DFT results

| compound | symmetry | method | result |
|---|---|---|---|
| monoclinic RbMn$_{3}$ScTe$_{5}$ | #4 | r2SCAN+rVV10 | spin polarisation of a current along its best direction 0.0 %; largest altermagnetic splitting 0.00 eV; mean altermagnetic splitting 0.000 eV; lead of the best altermagnetic order over the best other -11.5 meV per magnetic atom |
| monoclinic Ba$_{2}$SmMoO$_{6}$ | #12 | r2SCAN+U | spin polarisation of a current along its best direction 0.0 %; largest altermagnetic splitting 0.00 eV; mean altermagnetic splitting 0.000 eV |
| monoclinic PbCuFeS$_{3}$ | #9 | DFT-r2SCAN | spin polarisation of a current along its best direction 0.0 %; largest altermagnetic splitting 0.00 eV; mean altermagnetic splitting 0.000 eV; lead of the best altermagnetic order over the best other -8.1 meV per magnetic atom |
| monoclinic Cu$_{2}$MnF$_{6}$ | #14 | DFT-r2SCAN | spin polarisation of a current along its best direction 0.0 %; largest altermagnetic splitting 0.00 eV; mean altermagnetic splitting 0.000 eV; lead of the best altermagnetic order over the best other -4.6 meV per magnetic atom |
| orthorhombic K$_{4}$ScCr$_{2}$F$_{12}$ | #74 | r2SCAN+U | spin polarisation of a current along its best direction 0.0 %; largest altermagnetic splitting 0.00 eV; mean altermagnetic splitting 0.000 eV |
| α-Cr$_{2}$O$_{3}$ | - | DFT-r2SCAN | spin polarisation of a current along its best direction 0.0 %; largest altermagnetic splitting 0.00 eV; mean altermagnetic splitting 0.000 eV; lead of the best altermagnetic order over the best other -63.2 meV per magnetic atom |
| monoclinic Fe$_{2}$SiO$_{4}$F | #12 | r2SCAN+U | spin polarisation of a current along its best direction 0.0 %; largest altermagnetic splitting 0.00 eV; mean altermagnetic splitting 0.000 eV; lead of the best altermagnetic order over the best other -13.8 meV per magnetic atom |
| monoclinic Ca$_{2}$RuTcO$_{6}$ | #14 | DFT-r2SCAN | spin polarisation of a current along its best direction 0.0 %; largest altermagnetic splitting 0.00 eV; mean altermagnetic splitting 0.000 eV; lead of the best altermagnetic order over the best other -19.4 meV per magnetic atom |
| monoclinic CuHgO$_{2}$ | #14 | DFT-r2SCAN | spin polarisation of a current along its best direction 0.0 %; largest altermagnetic splitting 0.00 eV; mean altermagnetic splitting 0.000 eV; lead of the best altermagnetic order over the best other -5.3 meV per magnetic atom |
| orthorhombic CaFe$_{3}$O$_{5}$ | #63 | r2SCAN+U | spin polarisation of a current along its best direction 0.0 %; largest altermagnetic splitting 0.00 eV; mean altermagnetic splitting 0.000 eV; lead of the best altermagnetic order over the best other -5.3 meV per magnetic atom |
| triclinic VCl$_{3}$ | #2 | r2SCAN+U | spin polarisation of a current along its best direction 0.0 %; largest altermagnetic splitting 0.00 eV; mean altermagnetic splitting 0.000 eV |
| tetragonal NiTeO$_{4}$ | #113 | r2SCAN+U | spin polarisation of a current along its best direction 0.0 %; largest altermagnetic splitting 0.00 eV; mean altermagnetic splitting 0.000 eV; lead of the best altermagnetic order over the best other -7.6 meV per magnetic atom |
| monoclinic CoB$_{2}$O$_{4}$ | #7 | r2SCAN+U | spin polarisation of a current along its best direction 0.0 %; largest altermagnetic splitting 0.00 eV; mean altermagnetic splitting 0.000 eV; lead of the best altermagnetic order over the best other -7.4 meV per magnetic atom |
| orthorhombic PbCu(AsO$_{4}$)(OH) | #62 | DFT-r2SCAN | spin polarisation of a current along its best direction 0.0 %; largest altermagnetic splitting 0.00 eV; mean altermagnetic splitting 0.000 eV; lead of the best altermagnetic order over the best other -1.2 meV per magnetic atom |
| triclinic CdFe(CO$_{3}$)$_{2}$ | #2 | r2SCAN+U | spin polarisation of a current along its best direction 0.0 %; largest altermagnetic splitting 0.00 eV; mean altermagnetic splitting 0.000 eV |
| monoclinic Cu$_{2}$O(PO$_{4}$) | #15 | DFT-r2SCAN | spin polarisation of a current along its best direction 0.0 %; largest altermagnetic splitting 0.00 eV; mean altermagnetic splitting 0.000 eV; lead of the best altermagnetic order over the best other -48.7 meV per magnetic atom |